Computed values

According to r2SCAN on HSE06 geometries, a vacancy of Ge in zinc-blende SiGe (space group F-43m) (an ordered alloy, charge -2, spin 1, about D2d symmetry, nucleus: Ge with 4 Si at 2.40 to 2.41 Å, 6.26 Å from the atom with the most spin, mean of 8 alike) (remark: a lower, rearranged state exists; the state is in doubt) has a net spin on the atom (in its Voronoi cell) of 0.006 electrons. According to DD-PBE0 on HSE06 geometries, a Hf<sub>i</sub> center in diamond cubic Si (space group Fd-3m) (charge +2, spin 1, about C3v symmetry, nucleus: Si with 4 Si at 2.35 to 2.52 Å and 1 Hf at 2.78 Å, 2.78 Å from the atom with the most spin, mean of 3 alike) (remark: the ground state is unsure) has a net spin on the atom (in its Voronoi cell) of 0.079 electrons. At the HSE06 level, Si on In's site next to interstitial O in bixbyite In2O3 (space group Ia-3) (charge +2, spin 1/2, on the In site with 6 O at a mean 2.19 Å, about C1 symmetry, nucleus: In with 6 O at 2.07 to 2.49 Å, 3.09 Å from the atom with the most spin) shows a net spin on the atom (in its Voronoi cell) of 0.002 electrons, a net s spin on the atom (in its PAW sphere) of -0.001 electrons, a net p spin on the atom (in its PAW sphere) of -0.001 electrons and a net d spin on the atom (in its PAW sphere) of 0.003 electrons. At the HSE06 level, a Ni<sub>i</sub> center in monoclinic HfO<sub>2</sub> (charge -1, spin 1/2, about C1 symmetry, nucleus: Ni with 3 O at 1.94 to 2.14 Å and 5 Hf at 2.56 to 2.71 Å, part of the defect and with the most spin) (remark: this charge is never the stable one) shows a net spin on the atom (in its Voronoi cell) of 0.663 electrons, a net s spin on the atom (in its PAW sphere) of 0.020 electrons, a net p spin on the atom (in its PAW sphere) of 0.008 electrons and a net d spin on the atom (in its PAW sphere) of 0.623 electrons.